* the aqueous cleavage of the Si-Sn bond of SiH2(OH)-SnH3 (a cluster model of SiGeSn) by OH⁻, 3 further explicit waters, etchant at 1 mol/L, associative path: ωB97M-V/C-PCM//B3LYP-D4 (remark: this method missed its lab check; the change with temperature is unreliable) log10 of the Eyring rate per bond in s⁻¹ (80 °C, 1 mol/L of etchant) 5.3
* bare Cu2O(111) surface, ordered monolayer of the thiol C8H18S (R-SH → RS* + H*, R = octyl, H* on a surface anion), surface density 4.84 molecules per nm², 3 in each cell: BEEF-vdW on rev-vdW-DF2 geometries (remark: not checked against measurements; a non-stoichiometric surface may be more stable; the molecules pull a cation off the surface, and may etch it) reaction energy per molecule (from the uncoated surface and the gas, negative if favourable) -1.90 eV
* IrAl(110) (CsCl structure type) covered by a thin melt-quenched TiN overlayer, layer areal density 43 atoms/nm², average of 2 samples, 101 Å² in-plane cell: PBEsol with spin–orbit coupling + Boltzmann transport (remark: the same calculation in r2SCAN missed its lab check on pure metals; a learned potential made the layer; so thin a layer can crystallize, which makes the result depend on the cell; a wider cell would probably scatter more) diffuseness 1 - p of electron scattering (share of drift momentum lost, 0 if specular) 0.365, added resistivity times thickness per surface of a thick film (averaged over current directions) 15.84 μΩ cm nm, added resistivity times thickness per surface of a thick film (current along [001]) 9.05 μΩ cm nm, added resistivity times thickness per surface of a thick film (current along [1-10]) 22.44 μΩ cm nm
* gas-phase dissociation Zn(OSiMe3) → Zn + OSiMe3: ωB97M-V//ωB97X-D3(BJ) (remark: not checked against measurements) bond dissociation energy at 0 K 1.94 eV
* gaseous SiH(vinyl), name: hydrido(vinyl)silicon: ωB97X-D3(BJ) Hirshfeld charge on the Si atom 0.20 e, Hirshfeld charge on the lone H on the central Si -0.10 e, Hirshfeld charge on the vinyl ligand -0.09 e
* protolytic elimination of HCl from WCl6 + HCOOH to form W(HCOO)Cl5 in the gas phase: PBE0-D3(BJ)//ωB97X-D3(BJ) (remark: the same calculation in ωB97M-V missed its lab check on transition metals' reaction enthalpies) reaction enthalpy at 298 K 15.5 kJ/mol
* RhO2(ads) → RhO(ads) + O(ads) on the Rh(111) surface: harmonic transition-state theory on RPBE//rev-vdW-DF2 log10 of the forward rate constant in s⁻¹ (200 °C) 10.6, log10 of the forward rate constant in s⁻¹ (300 °C) 11.0, log10 of the forward rate constant in s⁻¹ (400 °C) 11.3, log10 of the backward rate constant in s⁻¹ (300 °C, per site at unit coverages) 11.5
* amorphous Ga2O3 (a-Ga2O3), O atom (bonded to 3 Ga at 1.86 to 1.92 Å), quenched, defect-free, sample ID 1: r2SCAN (remark: such values missed their lab check; a learned potential made the glass) quadrupole coupling C_Q of ¹⁷O 4.82 MHz, field-gradient asymmetry η 0.29